formula  space group  case  functional  density of states within about 0.2 eV of the Fermi level [states/eV per atom]  mean Fermi velocity [10⁵ m/s]  energy relative to the unstrained cell [meV/atom]  mean in-plane stress, positive in tension [GPa]
trigonal Nb2C  P-3m1, No. 164  ε_biax = +2.4% in the (10-10) plane  AM05  0.431  4.758  12.60  6.862